P [P6_3/mmc, no. 194], gap: own, wavelength: 193, period: 100, width: 30, height: 150 / Meep, on r²SCAN+D4 / wire-grid extinction ratio at 193 nm: 25.3 dB / wire-grid transmittance at 193 nm: 30 %